First-principles data

MgTiV2O8 [C2/m], (10-1) surface / DFT (r2SCAN) / E_surf: 0.62 J/m²
Eu3Sc4O9 [R3], (01-12) surface / DFT (r2SCAN) (remark: perhaps lowered by a distortion) / E_surf: 1.07 J/m²
TlGeAsO₆ [P-31c] / r2SCAN+rVV10 / cell volume per atom: 11.0 A^3/atom
TiZn₁₆Sn₇Si₈As₃₂ [P-4] / r2SCANh / cell volume per atom: 23.1 A^3/atom
Sm2Pt2O7 [Fd-3m] / DFT (r2SCAN) / formation energy per atom: -2.18 eV per atom
ZnTa₂₇WSi₈N₄₀ [P3m1] / DFT (r2SCAN) / cell volume per atom: 11.0 A^3/atom
VSb₂ [I4/mcm] / DFT-PBEsol / ρ: 8.36 g/cm³ / decomposition energy ΔEd (compound minus competing phases): 23 meV atom⁻¹ / density of states at the Fermi level: 0.89 per eV per atom
Ba₂Bi₂O₅ [Pnma] / hybrid DFT (HSE06) / calculated VBM–CBM gap: 3.23 eV
CaV₃O₄ [Cmmm] / r2SCAN+U / bulk elastic modulus: 166 GPa
Cs₂KLi₂SiSe₂ [P-42m] / r2SCAN+rVV10 / magnetic moment per atom: 0.00 μB per atom
CsRb(SH)(SeH) [P4] / r2SCAN+rVV10 / ρ: 3.70 g/cm³ / decomposition energy ΔEd (compound minus competing phases): 5 meV atom⁻¹ / E_coh per atom: 2.91 eV per atom
LiMg₁₄Ni₄TcO₂₀ [P-1] / r2SCAN+U / shear modulus of elasticity: 127 GPa / elastic modulus (E): 307 GPa
LaCdAsO [R-3m] / DFT (r2SCAN) / cell volume per atom: 21.5 A^3/atom
ScAu2In [Cmcm] / DFT (r2SCAN) / magnetic moment per atom: 0.00 μB per atom
Li₄NiHfO₆ [C2], (11-1) surface plane, no spin / DFT (r2SCAN) (remark: may be polar) / E_surf: 1.52 J/m²
MgAu2O4 [C2/c] / DFT (r2SCAN) / cell volume per atom: 11.9 A^3/atom
CsLaTi₂O₆ [P4/mmm] / DFT (r2SCAN) / calculated VBM–CBM gap: 2.93 eV
Ti2W2AlC3 [P63/mmc] / DFT (r2SCAN) (remark: the magnetic order is undecided) / largest atom-resolved magnetic moment: 0.10 Bohr magnetons / magnetic polarization J: 0.08 T / absolute value of the spin polarization at EF: 2 %
Rh₂ZnAl [Fm-3m] / DFT (r2SCAN) / cell volume per atom: 13.2 A^3/atom
LiBeB₅As [C2/m], Ge substituting for As (Ge_As) / the study of a defect (r2SCAN+rVV10, along one configuration coordinate) / room-temperature linewidth of the acceptor emission band: 0.29 eV / Huang–Rhys parameter S of the defect center: 2.4
Bi₆UO₁₂ [R-3] / DFT (r2SCAN) / calculated VBM–CBM gap: 1.92 eV
Mg₂InGaI₆ [P2₁/m] / hybrid DFT (HSE06) / calculated VBM–CBM gap: 2.80 eV
Al₂Ti₄N₃ [P-3m1] / DFT (r2SCAN) / magnetic moment per atom: 0.00 μB per atom
Li₁₇Zn₁₅N₁₆ [I-43m] / DFT (r2SCAN) / ρ: 4.80 g/cm³ / decomposition energy ΔEd (compound minus competing phases): 8 meV atom⁻¹ / E_coh per atom: 3.00 eV per atom / density of states at the Fermi level: 0.14 per eV per atom
LiV₂Al₂C [P6₃/mmc] / r2SCAN+rVV10 / cell volume per atom: 13.4 A^3/atom
Fe2Co6Al17Ge3 [Amm2], (100) surface / DFT (r2SCAN) / molecular H₂O adsorption energy (DFT, r2SCAN): -0.76 eV
Au₂AlO₂ [P-3m1], (0001) surface plane / learned potential, on a structure that it relaxed and DFT didn't / CO adsorption energy from a machine learning potential (structure relaxed with that potential, not DFT): -0.58 eV
Ag₃BiRu₂(SO₄)₆ [C2] / r2SCAN+U / ρ: 4.51 g/cm³ / decomposition energy ΔEd (compound minus competing phases): -19 meV atom⁻¹
Rb3Zr2I7 [P2/m] / r2SCAN+rVV10 / shear modulus of elasticity: 10 GPa / elastic modulus (E): 24 GPa
Mg₅Pd₆Si [Cmmm], (110) surface plane / DFT (r2SCAN) / E_surf: 1.35 J/m²
MnTi₇O₁₆ [P2/m] / DFT (r2SCAN) / formation energy per atom: -3.14 eV per atom
Ba₄NiO₅ [Immm], (001) surface plane / DFT (r2SCAN) / r2SCAN-calculated hydrogen adsorption energy ΔE_H: 0.02 eV